When Al substituting for Co (next to 8 Co, 2 Mo and 2 Ti) in TiMoCo6 (space group P4/mmm) (1 in 24) is calculated with DFT (PBEsol), the DOS within ~0.4 eV of E$_{F}$ is 0.985 states/eV per atom.
We ran DFT (PBEsol) on a neutral Na vacancy in a sheet of NaTaOCl4 (28-atom cell, from the pure elements) and found that its ΔE$_{f}$ is 4.50 eV.
When half-Heusler ZrNiBi is calculated with HSE06 hybrid DFT, the volume per atom is 20.0 Å³ per atom.
We ran r2SCAN meta-GGA on a neutral Zr-on-Sc antisite (6-fold site) in Sc2Zr3Zn2 (space group R3m) (28-atom cell) and found that its DOS within ~0.4 eV of E$_{F}$ is 0.692 states/eV per atom.
We ran TM on MnP-type PdSi (space group Pnma) and found that its DOS within ~0.4 eV of E$_{F}$ is 0.285 states/eV per atom.
When a (11$\bar{2}$0)-oriented surface of Mn$_{4}$GaC$_{2}$As (space group P$\bar{6}$m2) (film 4.4 angstroms in thickness) is calculated with PBEsol+DMFT, the theoretical E$_{g}$ is 0.00 eV.
We ran HSE06 hybrid DFT on Va$_\text{La}^{×}$ in LaCu$_{4}$AsP$_{2}$ (space group P4/nmm) (32-atom cell, chemical potentials of the pure elements) (remark: doubtful: it includes the strain energy of another functional's geometry) and found that its ΔE$_{f}$ is 4.17 eV.
We ran HSE06 hybrid DFT on Sr$_\text{Y}$ (6-fold site) in MgY$_{2}$O$_{4}$ (space group Imma) (substitution level 1/8) and found that its theoretical largest E$_{g}$ near the Fermi energy is 3.929 eV, its theoretical HOMO-LUMO energy gap ΔE$_{HL}$ is 0.669 eV, its net magnetic moment of the simulation cell (spin only) is 1 μ_B and its maximum spin magnetic moment on a single atom is 0.449 μ_B.
When La4PdZn (space group P4/mcc) is calculated with WC (remark: doubtful: it includes the strain energy of another functional's geometry), the formation energy per atom is -0.30 eV/atom.
We ran PBE0@PBE on MgTe (space group Imm2) (under +0.5% of biaxial strain in the (110) plane) and found that its theoretical largest E$_{g}$ near the Fermi energy is 3.931 eV and its theoretical HOMO-LUMO energy gap ΔE$_{HL}$ is 3.931 eV. Experimentally, unstrained MgTe (phase not stated) has a band gap of 3.49 eV.
We ran HSE06+D3 on a nanosheet of In$_{3}$SeF$_{7}$ (space group P3m1) (1-layer-thick film) and found that its nearest-neighbor distance averaged over all atoms is 2.166 Å, its height difference Δz between the highest and lowest atoms is 2.862 Å and its a-axis lattice constant is 6.859 Å.
We ran DFT (PBEsol) on ordered PuSe$_{0.25}$S$_{0.75}$ (space group Pm$\bar{3}$m) and found that its a-axis lattice constant is 5.582 Å.